r2SCAN meta-GGA predicts that CoRu6Ga in P4/mmm has a ρ of 11.45 g/cm^3, a signed distance to the hull of all other phases (positive above) of 199 meV per atom, an atomization energy per atom of 5.55 eV/atom and a density of states at the Fermi level of 1.05 per eV per atom. r2SCAN meta-GGA gives SrZn7O8 in P3m1 a ρ of 5.49 g/cm^3, a signed distance to the hull of all other phases (positive above) of 65 meV per atom and an atomization energy per atom of 3.92 eV/atom. r2SCANh gives tin telluride (Sn3Te4) in No. 166 a ρ of 6.30 g/cm^3 and a signed distance to the hull of all other phases (positive above) of 2 meV per atom. r2SCAN+rVV10 predicts that orthorhombic PdS2 in Pbca has a ρ of 4.95 g/cm^3, a signed distance to the hull of all other phases (positive above) of -31 meV per atom and an atomization energy per atom of 3.86 eV/atom. Measurements on PdS2 (Pbca) find a density of 4.71 g/cm³ (orthorhombic). DFT (PBEsol) gives Zr3Te in I-4 a ρ of 7.52 g/cm^3, a signed distance to the hull of all other phases (positive above) of -22 meV per atom and a density of states at the Fermi level of 0.79 per eV per atom. r2SCAN+rVV10 gives BaGa2As2 in P2/m a ρ of 5.53 g/cm^3, a signed distance to the hull of all other phases (positive above) of 24 meV per atom and an atomization energy per atom of 3.67 eV/atom. Experimentally, BaGa2As2 (phase not stated) has a density of 5.53 g/cm³ (200 K, calculated from X-ray cell). r2SCAN meta-GGA predicts that zinc orthoborate (Zn3(BO3)2) in No. 2 has a ρ of 4.19 g/cm^3, a signed distance to the hull of all other phases (positive above) of 25 meV per atom and an atomization energy per atom of 5.16 eV/atom. r2SCAN+U gives cerium molybdenum fluoride (CeMoF6) in No. 149 a ρ of 4.38 g/cm^3 and a signed distance to the hull of all other phases (positive above) of 79 meV per atom. r2SCAN meta-GGA predicts that SrLaMgTaO6 in No. 4 has a ρ of 6.91 g/cm^3, a signed distance to the hull of all other phases (positive above) of -16 meV per atom and an atomization energy per atom of 6.64 eV/atom. r2SCAN meta-GGA gives kyawthuite (bismuth antimonate) in No. 15 a ρ of 8.31 g/cm^3, a signed distance to the hull of all other phases (positive above) of -73 meV per atom and an atomization energy per atom of 4.21 eV/atom. r2SCAN+rVV10 gives manganese molybdenum telluride (MnMo2Te4) in No. 12 a ρ of 7.41 g/cm^3, a signed distance to the hull of all other phases (positive above) of 118 meV per atom and an atomization energy per atom of 3.87 eV/atom. r2SCAN meta-GGA gives ruthenium niobium nitride (RuNb15N16) in No. 8 (NSP calculation) a ρ of 8.35 g/cm^3, an atomization energy per atom of 6.78 eV/atom and a density of states at the Fermi level of 0.243 per eV per atom. r2SCAN meta-GGA gives SrGaSbO5 in No. 2 (NSP calculation) a ρ of 5.57 g/cm^3 and an atomization energy per atom of 4.91 eV/atom. r2SCAN+rVV10 predicts that scandium germanide (Sc5Ge2) in No. 15 has a ρ of 4.07 g/cm^3, a signed distance to the hull of all other phases (positive above) of 62 meV per atom, an atomization energy per atom of 4.82 eV/atom and a density of states at the Fermi level of 0.59 per eV per atom. r2SCAN+rVV10 predicts that the Ba-Mg-Pb compound BaMgPb11 in No. 12 has a ρ of 9.85 g/cm^3, a signed distance to the hull of all other phases (positive above) of 46 meV per atom, an atomization energy per atom of 3.07 eV/atom and a density of states at the Fermi level of 0.43 per eV per atom. r2SCAN+rVV10 predicts that the Er-Hg-In compound ErHgIn2 in No. 123 has a ρ of 10.80 g/cm^3, a signed distance to the hull of all other phases (positive above) of -2 meV per atom and a density of states at the Fermi level of 0.30 per eV per atom. r2SCAN+rVV10 gives Ag2BeSiTe4 in I-4 a ρ of 5.72 g/cm^3, a signed distance to the hull of all other phases (positive above) of 3 meV per atom and an atomization energy per atom of 3.29 eV/atom. r2SCAN meta-GGA predicts that CdGa4Sb4S in No. 160 has a ρ of 5.36 g/cm^3, a signed distance to the hull of all other phases (positive above) of 8 meV per atom and an atomization energy per atom of 2.90 eV/atom. r2SCAN meta-GGA predicts that sodium iridium silicide (NaIr2Si2) in No. 139 has a ρ of 9.47 g/cm^3, a signed distance to the hull of all other phases (positive above) of -43 meV per atom, an atomization energy per atom of 5.60 eV/atom and a density of states at the Fermi level of 0.45 per eV per atom. r2SCAN meta-GGA predicts that the Ta-W-Re compound Ta2WRe in No. 225 has a ρ of 18.45 g/cm^3, a signed distance to the hull of all other phases (positive above) of 16 meV per atom, an atomization energy per atom of 8.17 eV/atom and a density of states at the Fermi level of 0.42 per eV per atom. r2SCAN meta-GGA gives the Ho-Ni-Hg compound HoNiHg in No. 189 a ρ of 12.25 g/cm^3, a signed distance to the hull of all other phases (positive above) of 64 meV per atom and a density of states at the Fermi level of 0.75 per eV per atom. r2SCAN+rVV10 gives Ca4As2S in No. 122 a ρ of 3.35 g/cm^3, a signed distance to the hull of all other phases (positive above) of 11 meV per atom and an atomization energy per atom of 4.27 eV/atom. r2SCAN+rVV10 predicts that ordered AgInSe0.5S1.5 in No. 5 has a ρ of 5.15 g/cm^3, a signed distance to the hull of all other phases (positive above) of 5 meV per atom and an atomization energy per atom of 3.47 eV/atom. r2SCAN meta-GGA predicts that Heusler Co2MnSn has a ρ of 9.18 g/cm^3, a signed distance to the hull of all other phases (positive above) of -14 meV per atom, an atomization energy per atom of 4.09 eV/atom and a density of states at the Fermi level of 0.39 per eV per atom. revTPSS gives the Y-Al compound YAl in No. 63 a ρ of 3.96 g/cm^3 and a density of states at the Fermi level of 1.17 per eV per atom. When it is measured, the density is 3.921 g/cm³ (X-ray density). r2SCAN meta-GGA predicts that Ba8Zn7Tc(CO3)8F16 in No. 6 has a ρ of 5.02 g/cm^3, a signed distance to the hull of all other phases (positive above) of 47 meV per atom and an atomization energy per atom of 5.26 eV/atom. r2SCAN meta-GGA gives thulium cadmium nitride (Tm3CdN) in No. 221 a ρ of 10.03 g/cm^3, a signed distance to the hull of all other phases (positive above) of -43 meV per atom and a density of states at the Fermi level of 0.24 per eV per atom. r2SCAN+rVV10 gives Sr2Pr2NiCrO8 in No. 38 a ρ of 6.41 g/cm^3 and a signed distance to the hull of all other phases (positive above) of 11 meV per atom. r2SCAN+D4 gives 1T-ZrTe2 in P-3m1 a ρ of 6.08 g/cm^3 and a density of states at the Fermi level of 0.169 per eV per atom. When it is measured, the density is 6.38 g/cm³. r2SCAN meta-GGA predicts that Hf6Nb30C36O in No. 115 (NSP calculation) has a ρ of 8.58 g/cm^3, an atomization energy per atom of 7.64 eV/atom and a density of states at the Fermi level of 0.304 per eV per atom. r2SCAN meta-GGA predicts that calcium gallium oxide (Ca5Ga6O14) in No. 36 has a ρ of 4.13 g/cm^3, a signed distance to the hull of all other phases (positive above) of 2 meV per atom and an atomization energy per atom of 5.28 eV/atom. r2SCAN meta-GGA predicts that niobium vanadium sulfide (Nb4VS8) in No. 194 has a ρ of 4.76 g/cm^3, a signed distance to the hull of all other phases (positive above) of -8 meV per atom, an atomization energy per atom of 5.53 eV/atom and a density of states at the Fermi level of 0.36 per eV per atom.